Calculated properties

Task: estimate the DD-PBE0 on HSE06 geometries result for an O vacancy in rock-salt magnesium oxide (charge +1, spin 1/2, about Oh symmetry, nucleus: Mg with 6 O at 2.09 to 2.14 Å, 2.91 Å from the atom with the most spin, mean of 24 alike) (remark: the isotropic part lacks core polarization).
Answer: A_iso(²⁵Mg) -0.36 MHz and ²⁵Mg axial hyperfine parameter b (A∥ = a + 2b) -0.05 MHz